Calculated properties

* amorphous InGaZnO4, O atom (bonded to 2 In and 2 Ga at 1.86 to 2.34 Å), defect-free, quenched sample 5: HSE06 on r2SCAN geometries (remark: such values missed their lab check; a learned potential made the glass) nuclear quadrupole coupling constant C_Q of ¹⁷O 3.36 MHz